Relaxed structures from a DFT study of these cases:
- C on O's site with added F near the interface of amorphous SiO2 on amorphous InGaZnO4
- C on O's site near the interface of amorphous SiO2 on amorphous InGaZnO4

They can include metastable forms and reference structures, such as a clean host or a free molecule. Learned potentials proposed many of the starting structures, and made any amorphous part.

A periodic cell (CGa20In20O149Si35Zn20, charge +3, net moment 1 μB), relaxed in r2SCAN:
245
Lattice="11 0 0 0 11 0 0 0 26.3236" pbc="T T T"
Si 9.346 10.062 0.068
O 7.657 9.976 0.247
O 4.728 10.296 0.234
O 9.855 0.534 0.287
O 6.791 1.901 0.443
Zn 8.918 2.109 0.42
Zn 0.527 5.849 0.486
O 1.642 7.498 0.507
O 4.709 3.72 0.62
O 2.186 2.507 0.747
Ga 6.313 0.166 0.752
O 2.054 10.397 0.812
In 5.481 5.795 0.925
O 9.631 6.05 0.998
O 6.735 7.455 1.149
O 10.084 9.088 1.163
Ga 0.999 8.819 1.823
Zn 3.085 3.903 1.943
In 8.72 7.623 1.881
O 9.214 3.243 1.984
O 1.197 4.803 2.107
In 1.908 1.02 2.183
Zn 4.648 9.512 2.622
O 6.111 10.932 2.551
Ga 10.827 3.67 2.71
O 4.381 5.473 2.694
O 2.791 8.551 2.816
O 0.052 7.57 3.048
Zn 8.008 2.453 3.167
O 0.774 10.324 3.176
O 3.533 0.056 3.329
O 0.56 2.117 3.352
O 3.301 2.692 3.512
O 6.22 2.951 3.451
O 8.246 8.683 3.627
Zn 3.782 7.104 3.708
Ga 5.602 4.627 3.837
O 7.064 5.759 3.831
Zn 0.948 6.009 3.756
Zn 7.472 10.407 3.882
In 5.075 1.316 4.041
Ga 2.309 9.901 4.129
O 5.215 8.38 4.238
O 8.611 0.984 4.256
O 10.487 4.599 4.34
In 10.705 0.74 4.699
In 10.057 8.317 4.725
Zn 6.911 7.559 4.815
O 2.493 6.269 4.905
In 8.578 5.095 5.088
Ga 2.645 2.334 5.198
O 6.258 0.058 5.339
O 1.791 0.726 5.463
O 4.861 4.761 5.53
O 2.747 9.167 5.715
O 8.655 7.071 5.766
O 10.591 9.966 5.77
O 4.332 2.036 6.001
Zn 5.08 9.462 5.96
O 7.503 3.496 6.075
Zn 10.962 3.716 6.141
O 0.276 7.136 6.06
O 1.93 3.69 6.319
Ga 3.192 5.137 6.265
In 7.899 1.343 6.375
O 10.119 1.984 6.37
Ga 1.974 7.67 6.457
Ga 5.648 3.713 6.87
O 6.231 8.085 6.947
O 9.65 4.932 7.05
In 2.036 10.642 7.283
O 3.159 6.58 7.417
Ga 10.079 6.778 7.436
Zn 10.047 9.956 7.622
O 4.289 10.315 7.575
O 8.179 10.64 7.553
Ga 4.567 1.134 7.736
O 6.15 2.089 7.785
Ga 7.545 8.932 7.917
O 3.976 4.094 7.983
Ga 8.203 4.139 7.965
O 6.512 5.025 7.986
O 1.54 8.743 8.111
Zn 5.398 6.776 8.198
O 9.247 8.221 8.248
O 2.783 1.415 8.319
Zn 10.373 1.79 8.4
O 0.322 0.118 8.491
Ga 2.384 3.2 8.458
O 8.502 2.389 8.584
O 0.376 6.284 8.794
O 0.579 3.355 8.885
In 2.245 7.171 9.37
O 4.301 7.777 9.527
Ga 6.865 1.836 9.585
O 8.918 5.021 9.568
O 6.862 9.177 9.643
O 5.093 0.862 9.716
Ga 10.761 4.819 9.665
In 4.787 9.747 9.673
Zn 4.79 4.353 9.845
Zn 0.837 9.722 9.921
O 3.153 3.192 10.323
O 5.888 6.01 10.44
O 6.63 3.502 10.529
O 2.754 10.203 10.501
Ga 7.465 5.204 10.628
O 3.164 5.796 10.694
In 3.125 1.202 10.782
In 8.215 10.045 10.919
O 10.258 10.352 10.899
O 7.508 0.957 11.081
O 1.378 8.147 11.153
O 0.381 5.021 11.434
Ga 4.557 6.806 11.406
O 9.85 2.341 11.556
Zn 2.308 4.335 11.584
Ga 10.684 0.776 12.018
O 4.691 8.509 12.116
O 8.24 5.986 12.212
O 1.42 1.466 12.26
In 7.876 2.689 12.314
O 3.993 0.399 12.525
In 0.4 6.893 12.453
Zn 10.789 3.613 12.636
In 2.769 9.355 12.592
O 7.503 9.348 12.772
C 8.581 4.871 12.938
O 5.853 2.487 13.016
O 4.394 5.566 13.125
Zn 8.291 7.682 13.385
Si 5.008 1.159 13.519
O 2.227 4.17 13.533
O 10.172 8.168 13.543
O 9.861 10.866 13.49
O 2.086 6.881 13.632
Ga 5.703 9.086 13.625
O 9.756 5.223 13.717
O 1.233 9.889 13.825
Si 2.974 5.601 13.961
O 6.007 10.985 14.025
Zn 7.939 10.992 14.046
Si 10.7 9.619 14.163
O 8.283 1.904 14.27
In 1.915 2.028 14.279
O 10.861 2.656 14.296
O 6.593 7.592 14.412
In 5.137 3.866 14.484
O 4.065 2.002 14.588
O 4.022 9.187 14.551
Si 9.536 2.368 15.198
O 6.452 5.027 15.353
Si 9.569 5.239 15.424
O 3.482 5.411 15.507
Si 6.894 6.524 15.622
O 8.547 6.464 15.647
O 10.207 9.663 15.721
O 9.079 3.782 15.869
O 0.006 5.549 16.067
Si 3.96 9.539 16.147
O 9.89 1.248 16.289
O 1.801 1.936 16.269
O 5.354 10.274 16.497
O 2.713 10.475 16.525
O 7.876 10.65 16.474
Si 9.503 10.739 16.719
O 4.437 3.593 16.93
O 6.405 7.147 17.005
Si 3.527 4.945 17.087
O 3.979 8.207 17.057
Si 6.497 0.028 17.306
Si 2.37 0.871 17.309
O 6.218 1.635 17.292
O 2.02 4.723 17.582
Si 0.533 5.378 17.61
Si 5.076 7.362 17.9
Si 4.936 2.401 17.956
O 3.722 1.362 18.086
O 4.327 5.929 18.073
O 0.597 6.867 18.235
O 9.901 10.518 18.248
O 10.527 4.431 18.442
O 1.288 0.592 18.463
O 6.549 10.511 18.831
Si 10.84 0.516 19.148
O 10.065 1.935 19.22
O 5.657 8.041 19.252
O 5.36 3.075 19.355
O 2.592 8.024 19.572
Si 10.327 3.443 19.721
Si 1.158 7.275 19.696
Si 5.841 9.535 19.917
O 4.306 9.924 20.275
O 3.136 3.89 20.441
O 1.366 5.912 20.524
O 0.162 8.278 20.479
O 0.667 3.406 20.614
O 0.032 10.909 20.616
Si 4.726 3.8 20.658
O 9.104 3.978 20.652
O 5.246 5.328 20.82
Si 3.302 8.783 20.828
Si 1.775 4.461 21.081
O 6.656 9.635 21.294
Si 0.555 9.588 21.373
O 4.037 7.629 21.716
O 2.149 9.544 21.655
O 5.049 2.964 21.996
Si 4.993 6.364 22.041
Si 8.851 3.879 22.249
O 6.447 6.914 22.423
O 7.615 2.901 22.559
O 1.914 4.625 22.684
O 8.87 7.939 22.796
O 10.872 9.59 22.816
Si 6.76 10.294 22.789
O 6.087 0.763 22.869
O 10.238 3.417 22.943
O 8.514 5.322 22.95
Si 6.158 2.359 22.999
O 8.358 10.509 23.046
Si 7.836 6.781 23.185
O 4.362 5.502 23.284
Si 9.413 9.345 23.405
Si 2.923 5.019 23.876
O 6.095 9.356 23.906
O 5.81 2.828 24.527
Si 10.622 3.452 24.516
O 2.398 6.328 24.704
O 0.769 2.356 24.828
O 3.006 3.684 24.815
O 7.593 6.835 24.804
O 9.584 9.269 25.004
O 10.941 4.94 25.134
O 2.916 9.077 25.083
O 3.019 0.903 25.179
O 9.159 3.196 25.224
Si 2.273 2.358 25.443
In 6.283 8.397 25.644
In 8.759 5.26 25.653
Si 2.831 7.552 25.682
Si 3.168 10.451 25.934
Si 5.994 3.195 26.09
O 4.383 7.243 26.16
O 6.925 4.529 26.319

A periodic cell (CGa20In20O149Si35Zn20, charge +3, net moment 1 μB), relaxed in r2SCAN:
245
Lattice="11 0 0 0 11 0 0 0 26.3236" pbc="T T T"
Si 9.348 10.078 0.098
O 7.654 9.967 0.208
O 4.751 10.269 0.157
O 6.768 1.893 0.42
O 9.818 0.539 0.455
Zn 8.893 2.136 0.537
O 1.597 7.474 0.511
O 4.683 3.731 0.576
Zn 0.489 5.804 0.559
Ga 6.312 0.16 0.736
O 2.18 2.519 0.741
O 2.074 10.407 0.815
In 5.451 5.786 0.902
O 9.584 6.027 1.005
O 6.677 7.467 1.167
O 10.049 9.035 1.16
Ga 0.952 8.769 1.846
In 8.666 7.588 1.894
Zn 3.06 3.894 1.955
O 9.142 3.237 2.12
In 1.879 1.02 2.178
O 1.124 4.768 2.196
O 6.084 10.866 2.519
Zn 4.625 9.454 2.616
O 4.36 5.438 2.683
Ga 10.753 3.652 2.845
O 2.739 8.499 2.812
O 0.015 7.524 3.087
O 0.739 10.293 3.156
O 3.508 -0.001 3.311
Zn 7.922 2.461 3.321
O 6.09 2.908 3.252
O 0.538 2.089 3.405
O 3.22 2.624 3.477
Zn 3.724 7.045 3.697
O 8.215 8.607 3.678
Ga 5.604 4.58 3.812
Zn 0.879 5.958 3.843
O 7.066 5.702 3.913
Zn 7.429 10.345 3.863
In 5.032 1.281 4.002
Ga 2.275 9.864 4.112
O 5.165 8.316 4.21
O 8.584 0.898 4.253
O 10.407 4.572 4.496
In 10.666 0.657 4.677
Zn 6.872 7.49 4.808
In 10.024 8.225 4.778
O 2.466 6.209 4.944
Ga 2.547 2.279 5.158
O 6.199 0.003 5.296
In 8.466 4.995 5.326
O 1.756 0.639 5.439
O 4.836 4.696 5.499
O 2.692 9.096 5.695
O 7.312 3.291 5.761
O 10.589 9.89 5.795
O 8.663 7.001 5.873
Zn 5.05 9.426 5.898
O 4.249 1.967 5.951
O 0.265 7.054 6.132
O 1.866 3.624 6.321
Zn 10.858 3.69 6.292
Ga 3.18 5.022 6.263
In 7.899 1.297 6.355
O 10.107 1.903 6.358
Ga 1.981 7.584 6.462
Ga 5.662 3.585 6.779
O 6.229 8.024 6.845
In 1.99 10.552 7.243
O 9.455 4.833 7.346
O 3.241 6.513 7.397
Ga 10.029 6.691 7.48
O 8.128 10.564 7.536
Ga 4.507 1.032 7.644
Zn 10 9.907 7.632
O 4.266 10.207 7.557
O 6.122 1.919 7.677
O 3.973 3.99 7.923
O 6.446 4.948 7.948
Ga 7.526 8.833 7.872
Zn 5.315 6.686 7.962
O 1.658 8.658 8.166
O 2.753 1.315 8.307
O 9.236 8.166 8.305
Zn 10.36 1.718 8.367
Ga 2.394 3.116 8.447
O 0.31 0.027 8.503
O 8.485 2.287 8.517
Ga 7.994 4.094 8.617
O 0.437 6.224 8.806
O 0.574 3.278 8.875
Ga 6.837 1.537 9.429
In 2.378 7.035 9.364
O 4.484 7.63 9.523
O 6.857 9.043 9.601
O 5.052 0.741 9.703
Ga 10.815 4.764 9.665
In 4.795 9.651 9.666
Zn 4.957 4.237 9.793
Zn 0.931 9.651 9.911
O 8.979 4.942 9.977
O 6.675 3.297 10.156
O 3.145 3.134 10.28
O 3.502 5.652 10.601
O 2.827 10.143 10.654
In 3.098 1.161 10.756
O 7.583 0.702 10.901
In 8.328 9.722 10.85
O 10.338 10.226 10.938
O 6.315 5.902 10.955
O 1.49 8.044 11.081
Ga 8.064 5.987 11.187
O 0.459 5.022 11.447
Ga 4.798 6.786 11.38
O 9.708 2.349 11.463
Zn 2.44 4.382 11.546
O 9.082 7.425 11.657
Ga 10.563 0.754 11.925
In 7.708 2.55 11.967
O 1.213 1.665 12.087
O 4.765 8.539 12.082
In 0.169 7.029 12.257
Zn 0.012 3.404 12.396
In 2.737 9.074 12.658
O 3.65 0.904 12.785
O 5.795 2.678 12.825
O 7.517 9.571 12.797
C 8.574 4.935 13.049
O 4.381 5.789 13.193
Si 4.981 1.429 13.548
O 2.352 4.204 13.485
O 1.972 6.928 13.52
Zn 8.53 8.107 13.512
O 9.92 10.955 13.529
Ga 5.757 9.227 13.563
O 5.936 0.168 13.847
O 9.434 5.451 13.787
O 10.415 8.283 13.8
O 1.364 10.132 13.784
Si 2.917 5.702 13.946
Zn 7.92 0.155 13.974
In 2.036 1.969 14.073
O 8.284 2.058 14.074
O 10.871 2.876 14.216
Si 10.864 9.798 14.245
In 5.195 4.118 14.38
O 6.833 7.884 14.514
O 4.083 9.215 14.505
O 4.312 2.285 14.774
O 6.787 5.244 14.758
Si 9.533 2.491 15.04
O 3.409 5.551 15.519
Si 6.984 6.636 15.548
Si 9.528 5.303 15.624
O 9.006 3.831 15.841
O 10.407 9.879 15.804
O 8.591 6.557 15.934
O 1.805 1.949 16.041
O 0.027 5.545 16.081
Si 4.021 9.637 16.093
O 9.859 1.416 16.184
O 5.42 10.39 16.379
O 7.925 10.755 16.4
O 2.771 10.558 16.474
Si 9.546 10.921 16.693
O 4.59 3.822 16.937
O 6.184 6.835 16.894
O 4.03 8.332 17.024
Si 3.491 5.023 17.081
Si 6.543 0.122 17.246
Si 2.383 0.987 17.174
O 6.265 1.727 17.267
O 2.007 4.617 17.555
Si 0.58 5.383 17.627
O 3.714 1.548 17.933
Si 4.983 2.527 17.891
Si 5.009 7.379 17.876
O 4.094 6.068 18.146
O 0.734 6.889 18.183
O 9.874 10.71 18.238
O 1.274 0.781 18.321
O 10.5 4.539 18.476
O 6.577 10.556 18.753
Si 10.882 0.652 19.114
O 5.747 8.079 19.136
O 10.072 2.045 19.261
O 5.38 3.109 19.34
O 2.673 8.094 19.547
Si 1.248 7.334 19.655
Si 10.317 3.55 19.768
Si 5.907 9.563 19.851
O 4.38 9.95 20.238
O 3.15 3.912 20.424
O 0.231 8.351 20.394
O 1.44 5.983 20.504
O 0.173 10.99 20.541
O 0.669 3.505 20.627
Si 4.739 3.819 20.647
O 9.108 4.083 20.713
O 5.258 5.348 20.819
Si 3.372 8.828 20.823
Si 1.814 4.525 21.073
O 6.726 9.646 21.227
Si 0.619 9.649 21.314
O 2.208 9.58 21.641
O 4.11 7.668 21.696
O 5.052 2.97 21.976
Si 5.032 6.383 22.048
Si 8.855 3.917 22.309
O 6.503 6.901 22.414
O 7.606 2.944 22.567
O 1.938 4.679 22.669
O 10.89 9.643 22.73
Si 6.793 10.295 22.741
O 6.109 0.763 22.812
O 8.919 7.961 22.854
Si 6.156 2.358 22.983
O 10.228 3.41 22.989
O 8.385 10.534 23.005
O 8.542 5.344 23.069
Si 7.86 6.824 23.241
O 4.379 5.536 23.29
Si 9.461 9.401 23.395
O 6.138 9.335 23.844
Si 2.936 5.039 23.878
O 5.787 2.805 24.508
Si 10.619 3.423 24.567
O 2.389 6.335 24.701
O 0.775 2.326 24.831
O 2.998 3.686 24.788
O 7.584 6.89 24.849
O 9.686 9.415 24.987
O 2.876 9.075 25.082
O 3.034 0.909 25.174
O 10.947 4.909 25.179
O 9.167 3.157 25.288
Si 2.281 2.36 25.439
In 8.747 5.248 25.639
In 6.228 8.433 25.644
Si 2.792 7.554 25.692
Si 3.165 10.452 25.923
Si 5.975 3.188 26.07
O 4.347 7.255 26.169
O 6.904 4.528 26.28

A periodic cell (CGa20In20O149Si35Zn20, charge +4), relaxed in r2SCAN:
245
Lattice="11 0 0 0 11 0 0 0 26.3236" pbc="T T T"
Si 9.345 10.045 0.105
O 7.65 9.929 0.21
O 4.74 10.215 0.176
O 6.774 1.862 0.437
O 9.827 0.495 0.49
Zn 8.921 2.091 0.504
Zn 0.497 5.765 0.533
O 1.598 7.432 0.484
O 4.694 3.689 0.616
Ga 6.308 0.122 0.726
O 2.187 2.46 0.761
O 2.056 10.333 0.845
In 5.433 5.747 0.889
O 9.587 6.008 0.943
O 6.609 7.455 1.166
O 10.049 9.002 1.161
In 8.619 7.543 1.791
Ga 0.957 8.71 1.794
O 9.203 3.301 2.005
Zn 3.084 3.846 1.957
In 1.923 0.967 2.19
O 1.189 4.748 2.162
O 6.079 10.825 2.514
Zn 4.681 9.367 2.608
O 4.391 5.401 2.709
Ga 10.809 3.635 2.777
O 2.808 8.412 2.787
O 0.065 7.459 3.006
Zn 7.92 2.55 3.129
O 0.532 2.034 3.327
O 6.086 2.884 3.256
O 0.715 10.15 3.257
O 3.518 10.931 3.317
O 3.217 2.542 3.462
O 8.199 8.592 3.545
Zn 3.771 6.982 3.732
Ga 5.653 4.562 3.825
Zn 0.943 5.948 3.808
Zn 7.54 10.371 3.769
O 7.13 5.654 3.908
In 5.068 1.221 3.968
O 8.567 1.016 4.075
Ga 2.327 9.737 4.072
O 5.225 8.253 4.242
O 10.498 4.54 4.436
In 10.625 0.681 4.615
In 10.061 8.371 4.567
Zn 6.976 7.469 4.74
O 2.483 6.167 4.995
Ga 2.559 2.18 5.141
In 8.577 4.968 5.309
O 6.334 10.972 5.283
O 1.636 0.613 5.483
O 4.887 4.625 5.516
O 8.803 6.995 5.72
O 2.816 9.116 5.69
O 9.769 10.087 5.664
O 7.39 3.324 5.776
O 4.232 1.778 5.888
Zn 5.172 9.389 5.886
O 0.373 7.521 5.997
In 7.912 1.256 6.194
Zn 10.942 3.657 6.224
O 10.034 1.908 6.32
O 1.934 3.549 6.308
Ga 3.237 4.973 6.282
Ga 2.119 7.604 6.496
Ga 5.81 3.645 6.819
O 6.37 8.059 6.906
Ga 10.153 6.83 7.207
In 2.131 10.555 7.244
O 9.794 4.938 7.252
O 3.367 6.495 7.394
Zn 10.024 9.991 7.543
O 4.387 10.169 7.535
Ga 4.63 0.995 7.572
O 6.209 1.93 7.622
O 4.009 3.928 7.902
Zn 5.364 6.698 7.917
O 6.486 4.985 8.009
Ga 7.62 8.846 7.984
O 7.903 10.736 7.98
O 9.376 8.251 8.153
O 1.875 8.707 8.206
O 2.886 1.278 8.323
Zn 10.394 1.739 8.299
O 0.352 0.027 8.398
Ga 2.399 3.07 8.388
O 0.631 6.33 8.473
O 8.586 2.378 8.684
O 0.585 3.275 8.779
Ga 7.799 4.035 8.98
Ga 7.121 1.181 9.199
Ga 10.745 4.916 9.183
In 2.431 7.004 9.398
O 4.592 7.571 9.534
O 5.222 0.57 9.656
In 4.723 9.557 9.651
Zn 4.861 4.166 9.79
O 8.926 5.272 9.789
O 7.249 8.458 9.81
Zn 0.957 9.7 9.898
O 6.547 3.184 10.132
O 3.104 3.097 10.256
Ga 7.911 6.721 10.499
In 3.329 1.134 10.624
O 3.587 5.609 10.609
O 2.847 10.16 10.648
O 7.595 0.56 10.885
O 10.423 10.405 10.941
O 0.568 5.14 10.961
O 1.452 8.062 11.038
In 8.479 9.682 11.061
O 6.462 5.9 11.161
Zn 2.366 4.388 11.473
Ga 4.872 6.692 11.477
O 9.098 7.536 11.641
O 9.447 2.402 11.687
In 7.443 2.405 11.898
Zn 10.857 3.619 11.895
Ga 10.473 0.87 12.036
O 4.717 8.497 12.062
O 0.97 1.959 12.225
In 0.118 6.984 12.192
O 3.524 0.973 12.719
In 2.662 9.036 12.665
O 5.63 2.69 12.795
O 7.526 9.561 12.945
O 10.189 5.168 13.145
O 4.356 5.739 13.235
O 2.227 4.254 13.44
O 1.959 6.954 13.447
Si 4.867 1.414 13.522
Ga 5.706 9.183 13.535
O 9.797 0.024 13.573
Zn 8.475 7.97 13.571
O 5.821 0.15 13.723
O 1.261 10.19 13.687
O 10.362 8.317 13.773
Si 2.861 5.713 13.927
In 2.057 2.052 13.995
Zn 7.81 0.158 14.128
C 9.897 4.634 14.23
Si 10.781 9.835 14.216
O 10.114 3.346 14.333
O 7.853 2.107 14.417
O 6.678 7.733 14.376
In 5.143 4.082 14.467
O 4.018 9.202 14.488
O 4.219 2.24 14.778
O 6.715 5.137 14.963
Si 8.977 2.616 15.442
O 3.263 5.579 15.517
Si 6.861 6.62 15.542
O 10.378 9.951 15.796
O 1.614 2.035 15.925
Si 9.364 5.311 15.896
O 8.486 6.653 15.882
Si 3.941 9.692 16.057
O 9.739 1.478 16.254
O 5.373 10.409 16.315
O 2.716 10.69 16.32
O 8.7 3.908 16.397
O 10.861 5.596 16.364
O 7.865 10.76 16.416
Si 9.493 10.933 16.719
O 4.543 3.884 16.888
O 6.07 7.009 16.852
Si 2.267 1.086 17.053
Si 3.413 5.068 17.076
O 3.891 8.462 17.088
Si 6.457 0.133 17.24
O 6.178 1.741 17.235
O 1.969 4.606 17.611
O 3.59 1.652 17.823
Si 4.904 2.571 17.847
Si 0.556 5.387 17.813
Si 4.9 7.471 17.874
O 4.021 6.13 18.111
O 1.172 0.831 18.198
O 0.765 6.889 18.344
O 9.821 10.695 18.258
O 10.506 4.528 18.664
O 6.464 10.586 18.748
Si 10.861 0.633 19.11
O 5.66 8.114 19.149
O 10.027 2 19.335
O 5.314 3.127 19.298
O 2.692 8.053 19.708
Si 1.268 7.296 19.82
Si 10.29 3.486 19.887
Si 5.855 9.581 19.877
O 3.11 3.84 20.435
O 4.355 9.966 20.355
O 0.279 10.947 20.486
Si 4.702 3.807 20.64
O 1.43 5.917 20.63
O 0.245 8.306 20.551
O 0.646 3.409 20.735
O 9.059 4.03 20.791
O 5.173 5.351 20.818
Si 3.383 8.824 20.965
Si 1.797 4.435 21.142
O 6.74 9.643 21.214
Si 0.641 9.656 21.38
O 4.142 7.676 21.832
O 2.212 9.57 21.778
O 5.068 2.961 21.957
Si 5.035 6.349 22.091
Si 8.839 3.876 22.385
O 6.536 6.816 22.408
O 7.588 2.92 22.669
O 1.965 4.55 22.731
Si 6.755 10.273 22.74
O 6.063 0.735 22.8
O 10.843 9.749 22.752
O 8.925 7.954 22.861
Si 6.122 2.326 23
O 10.233 3.357 23.007
O 8.331 10.521 23.059
O 8.574 5.318 23.154
O 4.404 5.478 23.332
Si 7.877 6.808 23.263
Si 9.436 9.405 23.41
O 6.081 9.296 23.819
Si 2.959 4.976 23.913
O 5.724 2.733 24.531
Si 10.641 3.367 24.575
O 2.378 6.291 24.679
O 0.789 2.265 24.842
O 3.02 3.644 24.854
O 7.585 6.893 24.867
O 9.684 9.385 24.998
O 2.865 9.036 25.079
O 3.03 0.852 25.205
O 10.972 4.846 25.186
O 9.173 3.107 25.269
Si 2.288 2.309 25.463
In 8.747 5.191 25.602
In 6.189 8.401 25.62
Si 2.786 7.507 25.665
Si 3.153 10.395 25.94
Si 5.965 3.146 26.076
O 4.337 7.202 26.138
O 6.889 4.495 26.245

A periodic cell (CGa20In20O149Si35Zn20, charge +4), relaxed in r2SCAN:
245
Lattice="11 0 0 0 11 0 0 0 26.3236" pbc="T T T"
Si 9.349 10.05 0.116
O 7.655 9.917 0.216
O 4.758 10.21 0.176
O 6.782 1.851 0.406
O 9.813 0.497 0.534
O 1.598 7.434 0.485
Zn 8.898 2.097 0.558
O 4.707 3.669 0.61
Zn 0.486 5.769 0.579
Ga 6.324 0.12 0.733
O 2.192 2.46 0.771
O 2.074 10.344 0.818
In 5.441 5.735 0.861
O 9.567 5.986 0.992
O 6.609 7.45 1.163
O 10.053 8.984 1.151
In 8.611 7.558 1.802
Ga 0.968 8.718 1.807
Zn 3.074 3.849 1.955
O 9.188 3.215 2.126
In 1.911 0.956 2.184
O 1.16 4.728 2.193
O 6.103 10.82 2.521
Zn 4.669 9.377 2.579
O 4.378 5.389 2.668
Ga 10.807 3.601 2.839
O 2.805 8.431 2.776
O 0.091 7.468 3.036
O 6.119 2.851 3.242
O 0.765 10.213 3.178
Zn 7.949 2.434 3.293
O 3.537 10.936 3.307
O 0.595 2.043 3.431
O 3.254 2.562 3.462
O 8.21 8.556 3.6
Zn 3.767 6.983 3.686
Ga 5.617 4.521 3.78
Zn 0.92 5.922 3.849
Zn 7.487 10.31 3.827
O 7.088 5.629 3.871
In 5.068 1.22 3.969
Ga 2.328 9.764 4.074
O 8.598 0.878 4.214
O 5.211 8.256 4.215
O 10.467 4.511 4.489
In 10.677 0.608 4.652
Zn 6.928 7.426 4.743
In 10.041 8.205 4.656
O 2.521 6.137 4.943
Ga 2.54 2.194 5.115
In 8.509 4.918 5.253
O 6.277 10.957 5.32
O 1.735 0.571 5.469
O 4.876 4.621 5.482
O 2.752 9.05 5.676
O 10.244 9.901 5.738
O 7.359 3.23 5.772
O 8.717 6.931 5.775
O 4.258 1.863 5.886
Zn 5.128 9.359 5.878
O 0.325 7.107 5.995
Ga 3.219 4.943 6.25
In 7.928 1.204 6.329
O 10.086 1.833 6.348
O 1.896 3.535 6.316
Zn 10.882 3.616 6.279
Ga 2.045 7.529 6.441
Ga 5.739 3.567 6.77
O 6.319 8.012 6.864
In 2.096 10.491 7.247
O 9.505 4.785 7.267
Ga 10.101 6.639 7.314
O 3.315 6.456 7.374
Ga 4.596 0.956 7.503
Zn 10.03 9.881 7.627
O 4.359 10.137 7.557
O 6.159 1.885 7.677
O 8.07 10.588 7.838
O 3.996 3.91 7.88
O 6.464 4.949 7.938
Zn 5.316 6.659 7.869
Ga 7.622 8.767 7.898
O 1.734 8.609 8.126
O 9.343 8.093 8.205
O 2.892 1.252 8.315
Zn 10.398 1.679 8.33
Ga 2.394 3.048 8.395
O 0.372 10.987 8.432
O 8.559 2.336 8.575
Ga 8.033 4.134 8.615
O 0.557 6.15 8.564
O 0.573 3.238 8.831
In 2.406 6.983 9.343
Ga 6.975 1.484 9.385
Ga 10.809 4.812 9.533
O 4.566 7.569 9.492
Zn 4.94 4.181 9.708
In 4.837 9.54 9.686
O 5.264 0.554 9.774
O 8.95 5.254 9.811
O 7.18 8.531 9.754
Zn 0.955 9.706 9.911
O 6.649 3.275 10.093
O 3.145 3.077 10.252
O 3.629 5.591 10.531
Ga 7.945 6.748 10.454
In 3.33 1.11 10.617
O 2.854 10.133 10.61
O 7.739 0.776 10.937
In 8.448 9.797 10.914
O 10.412 10.472 10.913
O 1.462 8.061 10.994
O 0.609 5.109 11.186
O 6.505 5.967 11.182
Ga 4.88 6.709 11.409
Zn 2.501 4.377 11.498
O 9.146 7.632 11.515
O 9.641 2.656 11.707
Ga 10.453 0.994 11.924
In 7.609 2.692 11.925
O 4.758 8.523 12.022
In 0.127 7.025 12.174
O 1.081 1.83 12.315
Zn 0.192 3.632 12.463
In 2.71 9.04 12.606
O 3.676 0.782 12.689
O 5.694 2.706 12.761
O 7.529 9.617 12.804
O 9.944 5.446 13.233
O 4.276 5.754 13.173
O 2.05 4.409 13.398
Zn 8.481 8.02 13.408
O 9.843 0.123 13.512
Si 4.957 1.421 13.486
O 1.954 7.109 13.464
Ga 5.75 9.229 13.502
O 10.363 8.409 13.695
O 1.305 10.244 13.73
O 5.91 0.176 13.826
Si 2.783 5.792 13.89
Zn 7.874 0.245 13.954
In 2.079 1.335 14.084
Si 10.762 9.907 14.171
O 7.95 2.204 14.293
C 9.74 4.854 14.295
O 6.758 7.788 14.309
O 10.12 3.576 14.362
In 5.043 4.109 14.43
O 4.051 9.23 14.46
O 4.199 2.221 14.691
O 6.617 5.199 14.922
Si 9.005 2.695 15.399
O 3.219 5.626 15.473
Si 6.77 6.682 15.508
O 10.357 10.016 15.744
O 1.611 2.077 15.888
Si 9.22 5.37 16.012
Si 3.932 9.732 16.024
O 8.31 6.675 16.101
O 9.757 1.533 16.188
O 2.757 10.837 16.159
O 8.624 3.906 16.42
O 10.731 5.662 16.432
O 5.373 10.368 16.369
O 7.857 10.835 16.413
O 5.812 7.155 16.668
Si 9.477 10.998 16.681
O 4.492 3.922 16.843
Si 2.262 1.161 17.044
Si 3.352 5.105 17.026
O 3.694 8.565 17.103
Si 6.452 0.17 17.236
O 6.135 1.772 17.186
O 1.909 4.623 17.551
O 3.571 1.708 17.835
Si 4.889 2.627 17.816
Si 0.513 5.414 17.826
Si 4.751 7.558 17.821
O 3.934 6.178 18.071
O 1.191 0.805 18.176
O 9.825 10.732 18.21
O 0.774 6.903 18.366
O 10.495 4.546 18.706
O 6.463 10.661 18.762
Si 10.872 0.632 19.088
O 5.601 8.182 19.052
O 10.056 2.007 19.321
O 5.324 3.199 19.252
O 2.705 8.057 19.734
Si 1.283 7.293 19.844
Si 5.835 9.616 19.845
Si 10.298 3.483 19.911
O 3.119 3.831 20.428
O 4.342 9.997 20.352
O 0.282 10.929 20.456
Si 4.715 3.839 20.618
O 1.447 5.908 20.64
O 0.257 8.294 20.581
O 0.655 3.401 20.755
O 9.064 4.002 20.821
O 5.149 5.391 20.807
Si 3.391 8.848 20.982
Si 1.813 4.426 21.149
O 6.72 9.62 21.186
Si 0.644 9.662 21.383
O 2.213 9.59 21.79
O 5.117 2.984 21.916
O 4.166 7.712 21.851
Si 5.041 6.37 22.098
Si 8.851 3.865 22.418
O 6.552 6.809 22.411
O 7.61 2.901 22.711
O 1.986 4.538 22.736
O 10.838 9.777 22.746
Si 6.745 10.263 22.711
O 6.054 0.73 22.755
O 8.941 7.955 22.871
Si 6.128 2.317 22.984
O 10.244 3.359 23.047
O 8.321 10.518 23.023
O 8.583 5.316 23.17
O 4.412 5.49 23.333
Si 7.891 6.811 23.272
Si 9.433 9.42 23.405
O 6.083 9.297 23.808
Si 2.968 4.987 23.919
O 5.701 2.711 24.51
Si 10.656 3.373 24.615
O 2.378 6.308 24.665
O 0.809 2.27 24.858
O 3.027 3.664 24.873
O 7.597 6.904 24.875
O 9.685 9.429 24.991
O 2.882 9.04 25.07
O 3.063 0.869 25.202
O 10.983 4.859 25.214
O 9.201 3.111 25.329
Si 2.309 2.317 25.472
In 8.756 5.201 25.616
In 6.188 8.409 25.617
Si 2.786 7.514 25.663
Si 3.172 10.402 25.927
Si 5.965 3.131 26.051
O 4.337 7.201 26.133
O 6.884 4.489 26.197
